When W substituting for Mo in TiMoC [I41md] (1 in 10) is calculated with PBEsol, the substitution energy E_sub is 0.09 eV.
We ran PET-MAD-S 1.6 (machine-learned potential) on neutral antisite Ti on the In sublattice (Ti_{In}) in monoclinic In₂Cu₉Ti [No. 12] (36-atom simulation cell, with respect to the elemental phases) and found that its formation enthalpy is -0.50 eV.
When the tetragonal AuMoZr₂(110) surface [No. 123] (thickness t = 4.8 Å) is calculated with HSE06, the work function is 3.95 eV.
We ran HSE06 on Ag2GaBS4 [C2] and found that its volume per atom is 18.8 Å³ per atom.
When triclinic Ta₂In₂CO₇ [No. 2] (near configuration) is calculated with CHGNet 0.3.0+D3(BJ) (machine-learned potential), the pair interaction energy (negative = attractive) is -5.522 eV.
When the orthorhombic PbSr₂(001) surface [No. 62] (thickness t = 10.1 Å) is calculated with LDA, the valence band maximum below the vacuum level is 1.82 eV.
When hexagonal Ta₄B₃Sn [No. 194] is calculated with r2SCAN+SOC, the density of states N(E) averaged over approximately EF ± 0.4 eV is 0.232 states/eV per atom.
We ran r2SCAN on the orthorhombic Pt₃Fe₂(010) surface [No. 43] (thickness t = 12.9 Å) (remark: doubtful: the cells may differ in a second way, such as a distortion that only some of them made, so their differences needn't come from the stated change) and found that its work function is 4.55 eV.
When orthorhombic BSF [No. 38] is calculated with DD-r2SCANH, the theoretical largest energy gap near the Fermi level is 4.959 eV and the theoretical E_gap (HOMO-LUMO) is 4.959 eV.
When tetragonal MgKRbH₄ [No. 107] is calculated with r2SCAN+rVV10, the volume per atom is 16.2 Å³ per atom.
When Li2ReBr6 [P-31m] is calculated with r2SCAN+rVV10 (remark: not the ground state), the theoretical band gap is 1.57 eV.
We ran PET-OMat-S (machine-learned potential) on orthorhombic Ni₅Ta₂ [No. 72] (remark: without LO-TO splitting) and found that its highest phonon wavenumber at q = 0 (without LO–TO splitting) is 290 1/cm.
We ran PBEsol+D3(BJ) on the orthorhombic Ag₂GeS₂Te(010) surface [No. 44] (thickness t = 17.8 Å) and found that its electron affinity χ is 4.85 eV.
When Li on a lattice site (Li_{Ag}) (site 2 of 2) in 4H hexagonal Ag (1/36 substitution) is calculated with HSE06, the density of states N(E) averaged over approximately EF ± 0.4 eV is 0.238 states/eV per atom.
When monoclinic NbO₂ [No. 14] is calculated with HSE06, the theoretical band gap is 1.20 eV. Experiment gives NbO2 (I41/a) a band gap of 0.88 eV.
We ran HISS on the (010) surface of Ca3Ga2Ge4 [C2/m] (8.2 Å film) (remark: doubtful: the cells may differ in a second way, such as a distortion that only some of them made, so their differences needn't come from the stated change) and found that its density of states N(E) averaged over approximately EF ± 0.2 eV is 0.187 states/eV per atom.
We ran HSE06 on Ni substituting for Sb (Ni_{Sb}) (3-fold site) in rhombohedral Sb₄Te₃ [No. 166] (1/16 substitution) (remark: doubtful: it includes the strain energy of another functional's geometry) and found that its substitution energy E_sub is 1.45 eV.
We ran AM05 on a neutral missing Mg atom (v_{Mg}) (site 2 of 2) in monoclinic SnMg₂SiN₄ [No. 4] (32-atom simulation cell, with respect to the elemental phases) (remark: doubtful: it includes the strain energy of another functional's geometry) and found that its formation enthalpy is 6.64 eV.
We ran HSE06 on the (110) surface of ScPdAuZn [F-43m] (13.5 Å film) and found that its theoretical band gap is 0.00 eV.
When the rhombohedral Sn₂Pb₂SeTe₃(101̄0) surface [No. 166] (thickness t = 6.4 Å) is calculated with HSE06, the theoretical smallest direct gap is 0.532 eV.
When a neutral F interstitial defect (Fᵢ) in trigonal ZnHgMgSe₃ [No. 156] (24-atom simulation cell, with respect to the elemental phases) is calculated with r2SCAN, the formation enthalpy is -2.76 eV.
When Bi substituting for Y (Bi_{Y}) in thortveitite-type Y₂Si₂O₇ (1/6 substitution) is calculated with MN15, the theoretical largest energy gap near the Fermi level is 6.936 eV and the theoretical E_gap (HOMO-LUMO) is 6.936 eV.
We ran r2SCAN on a (10-10) film of Mn2Fe3Al4 (about 14 Å thick (on the ordered crystal's own axes)) and found that its density of states N(E) averaged over approximately EF ± 0.2 eV is 0.642 states/eV per atom, its spin polarization ratio near the Fermi energy is -31.29 % and its highest spin moment of any atom is 3.725 Bohr magnetons.
We ran PBEsol on tetragonal GaMnGe [No. 129] and found that its density of states N(E) averaged over approximately EF ± 0.4 eV is 0.589 states/eV per atom, its spin polarization ratio near the Fermi energy is -41.73 %, its arithmetic mean of the Voigt and Reuss shear moduli is 61.83 GPa, its isotropic Young's modulus in the Voigt–Reuss–Hill (VRH) scheme is 160.2 GPa, its elastic modulus C11 is 176.4 GPa and its elastic modulus C12 is 128.3 GPa.